DFT results

The (100) face of monoclinic V₃Sc₂O₈ (C2/m) (9.9 Å thick layer) was studied in r2SCAN+rVV10, where its magnetization M equals 0.38 Bohr magnetons per atom.

Within DFT-r2SCAN, tetragonal Ag₄Ni₄Mg (I4/mmm) is found to have a magnetization M of 0.21 Bohr magnetons per atom.

Within rev-vdW-DF2, a two-dimensional crystal of monoclinic Sn₂VS₄Se₂ (C2/m) (thickness 1 layer) is found to have a magnetization M of 0.11 Bohr magnetons per atom.

Within HISS, rhombohedral PtMn₃S₈ (R3̄m) is found to have a magnetization M of 0.75 Bohr magnetons per atom.